DFT results

The (110) surface of Zr2TiAu (P4/mmm) (6.6 Å film) was studied in r²SCAN, where its DOS within ~0.2 eV of E_F equals 1.181 states/eV per atom. Within PBEsol+DMFT, Cr4VTe8 (P-3m1) is found to have a highest long-lived on-site d-electron moment in the paramagnetic (PM) phase of 3.194 μ_B and a max. instantaneous d moment of 3.440 μ_B. Neutral Sn_Pt in Sn3Pt2S10 (P-3m1, trigonal) (supercell size: 45 atoms, reference: pure elements) was studied in vdW-DF (remark: doubtful: it includes the strain energy of another functional's geometry), where its ΔE_f equals -0.14 eV. A (11-20)-oriented surface of TaVMoC2 (R3m, rhombohedral) (slab thickness = 6.0 Å) was studied in HSE, where its theoretical electronic band gap equals 0.00 eV. Within HSE, As_Sb (4-fold site) in La2Ni4GeSb3 (P-4m2, tetragonal) (on 1 of 12 sublattice sites) (remark: doubtful: it includes the strain energy of another functional's geometry) is found to have a substitution energy E_sub of -0.46 eV. Within PET-MAD-S 1.6 (machine-learned potential), Ba5Mg (P4/mmm) (remark: without LO-TO splitting) is found to have a maximum zone-center phonon frequency (no LO-TO splitting) of 148 cm⁻¹. GaAl4As2Sb3 (Cm) was studied in OFR2 (remark: doubtful: it includes the strain energy of another functional's geometry), where its enthalpy of formation equals -0.31 eV/atom. tetragonal HfO2 was studied in HSE, where its theoretical largest E_g near the Fermi energy equals 6.364 eV and its theoretical gap between the highest occupied and lowest unoccupied levels equals 6.364 eV. When HfO2 (phase not stated) is measured, the band gap is 5.8 eV (approximate). Within PET-OMat-S (machine-learned potential), Pt5Al (P4/mmm, tetragonal) is found to have an enthalpy of formation of -0.41 eV/atom. Within rVV10, Se_I in ZrVI6 (P-31m, trigonal) (on 1 of 18 sublattice sites) (remark: not the ground state) is found to have a substitution energy E_sub of 0.79 eV. Within SevenNet-l3i5 (machine-learned potential), ZrTiB (Cm, monoclinic) is found to have a Hill-averaged shear modulus G_H of 47.85 GPa, a Young's modulus (Voigt–Reuss–Hill average) of 128.2 GPa, a highest phonon frequency at q = 0 for the cell used in the calculation of 673.0 cm⁻¹, a Zr2B–Ti2B mixing energy (C2/m endmembers as reference) of 41.40 meV per atom, a Poisson's ratio (Voigt–Reuss–Hill average) of 0.339 and a longitudinal wave velocity of the polycrystalline aggregate of 5.974 km/s. A (010)-oriented surface of CsRbHOCl (Cm, monoclinic) (slab thickness = 6.5 Å) was studied in HSEsol, where its conduction band minimum below the vacuum level equals 1.60 eV. Within PET-OMat-S (machine-learned potential), Sr8MgIn2 (Immm, orthorhombic) is found to have a cell volume per atom of 42.3 A^3/atom. Ti4Ga5Sn (P4/m, tetragonal) was studied in AM05, where its DOS within ~0.4 eV of E_F equals 0.558 states/eV per atom. Within GGA-PBEsol, MgHgZn6S4Te4 (Pm) is found to have a volumetric mass density of 5.296 g/cc, an average nearest-neighbor distance of 2.449 Å, an a-axis lattice constant of 7.057 Å, a lattice constant b of 4.086 Å, a lattice parameter c of 13.86 Å and a conventional unit-cell parameter β of 99.82 degrees. A (110)-oriented surface of Zr2InAl (P4/mmm, tetragonal) (slab thickness = 6.5 Å) was studied in r2SCAN+rVV10, where its surface energy γ equals 1.67 J m-2.